Calculated properties

When a Zn atom (bonded to 4 O; 3.83 Å from the defect) at interstitial H (charge -1; as H on metal; nearest metals Ga at 1.7 Å, Ga at 2.0 Å, Zn at 2.9 Å, Ga at 2.9 Å and Ga at 3.4 Å) in amorphous InGaZnO4 with a low mass density of 5.53 g cm⁻³ is calculated with DFT-r2SCAN (remark: not checked against measurements; a learned potential made the glass; usually not the lowest form at this charge; includes a lasting rearrangement of the glass; without the cell's charged background, about 0.2 eV higher per unit of positive charge; with the core hole its sign may differ), the Zn 1s XPS binding energy shift (initial-state approximation) referenced to the mean of all Zn sites in the defect-free film is 0.22 eV and the Zn 1s binding energy shift without final-state effects, relative to the same atom in the absence of the defect is -0.06 eV.